DFT results

Formula; Space group; Functional; Result
BaNbO2N; P4/mmm; DFT-r2SCAN; "N 2p electron count per atom (filled states) 4.3; VBM-referenced center of mass of the occupied N 2p partial DOS -1.83 eV"
C7H5CuN3O2; Pnma; r²SCAN+rVV10; "valence band effective density of states N_v at 300 K 2.1e+20 per cm³; energy separation to the next valence band of the same spin 0.00 eV; energy separation between the spin-up and spin-down valence-band maxima 0.27 eV"
YbNbO4; C2/c; DFT-r2SCAN; "Yb spin moment magnitude (with SOC) 0.87 Bohr magnetons; total spin moment (SOC included) 0.92 μB per formula unit"
YRh3Sn2; P6mm; DFT-r2SCAN; "reflectance (λ = 450 nm) 43 %; reflectance (λ = 550 nm) 49 %; reflectance (λ = 633 nm) 59 %; reflectance (λ = 650 nm) 60 %"